monoclinic ZrO2 (P21/c), N on O's site next to interstitial F, charge -1, spin 1/2, on the O site with 3 Zr at a mean 2.09 Å, about C1 symmetry, nucleus: Zr with 6 O at 2.07 to 2.35 Å, 1 N at 2.13 Å and 1 F at 2.54 Å, 2.13 Å from the atom with the most spin by PBEsol on HSE06 geometries (remark: this charge is never the stable one; the isotropic part is numerically unsure by about 3 MHz; the isotropic part lacks core polarization) → isotropic hyperfine parameter a for zirconium-91 -3.99 MHz
zircon (ZrSiO4), V_Zr, charge -1, spin 1/2, about C1 symmetry, nucleus: Zr with 8 O at 1.98 to 2.38 Å, 2.38 Å from the atom with the most spin by PBEsol on HSE06 geometries (remark: this charge is never the stable one; the state is in doubt; the isotropic part is numerically unsure by about 3 MHz; the isotropic part lacks core polarization) → isotropic hyperfine parameter a for zirconium-91 6.19 MHz
ordered Hf0.5Zr0.5O2 (Pc, no. 7), La_Hf–V_O pair, polar orthorhombic phase, Hf and Zr in alternate (001) planes, charge +2, spin 1/2, on the O site with 2 Hf and 1 Zr at a mean 2.11 Å, about C1 symmetry, nucleus: Zr with 7 O at 2.03 to 2.28 Å, 2.28 Å from the atom with the most spin by HSE (remark: the defect's images may have set the spin's place; the isotropic part is numerically unsure by about 3 MHz; the isotropic part lacks core polarization) → isotropic hyperfine parameter a for zirconium-91 5.14 MHz